Simulation summary

At the MS-PBEl level, ordered HfTe₀.₅Se₀.₅ (Pmc2₁) shows a density of states within about 0.4 eV of the Fermi level of 0.348 states/eV per atom.

According to HSE06+D3, a two-dimensional crystal of Ga₂Mg₂S₅ has a calculated smallest direct gap of 2.570 eV.

At the HISS level, HfLi2AgAuHg (Pm) (1 + 1 superlattice) shows a density of states within about 0.4 eV of the Fermi level of 0.298 states/eV per atom.

According to GGA-PBEsol, BiCsS₂ (R3m) has an electron effective mass of 0.22 electron masses.

At the SCAN level, Pt4Ag2InGa (P4/mmm) (1 + 1 superlattice) (remark: doubtful: it includes the strain energy of another functional's geometry) shows a formation energy of -0.34 eV per atom.

According to r²SCAN, Ga₂PtPdLa₂N₂ (P-4m2) (1 + 1 superlattice) has a volume of 17.6 Å³ per atom.

At the GGA-PBEsol level, Ga₂Al₂CoFe₂ (Cmm2) (2 + 2 superlattice) shows a formation energy of -0.28 eV per atom.

At the HSE06 level, AgFeCo₈ (P2/c) (2 + 2 superlattice) (remark: doubtful: it includes the strain energy of another functional's geometry) shows a formation energy of 0.03 eV per atom.

According to GGA-PBEsol, SnCo₂Mn (P4/mmm) has a density of states within about 0.4 eV of the Fermi level of 0.563 states/eV per atom, a spin polarisation near the Fermi level of 30.46 %, a shear modulus (Hill average) of 86.84 GPa, a Young's modulus (Hill average) of 226.1 GPa, an elastic constant C11 of 312.4 GPa and an elastic constant C12 of 89.49 GPa.

According to SevenNet-l3i5 (machine-learned potential), TaZn2Tl (P4/mmm) has an elastic constant C44 of 41.04 GPa, a highest zone-centre vibration of the computed cell of 192.1 cm⁻¹, a Poisson's ratio (Hill average) of 0.430, a longitudinal speed of sound in a polycrystal of 3.051 km/s, a transverse speed of sound in a polycrystal of 1.069 km/s and an elastic Debye temperature of 139.2 K.

At the r²SCAN level, TaAs (Pnma) shows a density of states within about 0.4 eV of the Fermi level of 0.364 states/eV per atom.

According to r²SCAN, YLaN₂ (P4/mmm) (1 + 1 superlattice) has a density of states within about 0.4 eV of the Fermi level of 0.084 states/eV per atom.